First-principles data

Ga2AlAs3 in P3m1, (11-20) surface, 6.0 Å film
functional: PET-OMat-S (machine-learned potential)
surface energy per unit area: 0.64 J/m^2

Ti2Mo2CN in No. 119, (1 0 0)-oriented surface, 4.2 Å thick film
functional: DFT-PBE
surface energy per unit area: 1.80 J/m^2

rutile titania, (1 0 1)-oriented surface, 12.5 Å thick film
functional: DFT-PBE
surface energy per unit area: 0.98 J/m^2
expt.: TiO2 (rutile, P42/mnm): mean surface energy 2.2 J/m² (calorimetry)

zirconium mononitride in No. 194, (10-10)-oriented surface, 5.5 Å thick film
functional: DFT (LDA)
surface energy per unit area: 2.51 J/m^2